Computed values

monoclinic Mg15Rh3CuHg2 (C2/m, no. 12) / r2SCAN / E_f -0.21 eV atom⁻¹
Ta4FeRh, slab cut parallel to the (101) plane, roughly 8 Å in thickness, outermost Fe sites occupied by Ru / SG4 / density of states N(E) averaged over approximately EF ± 0.2 eV 1.139 states/eV per atom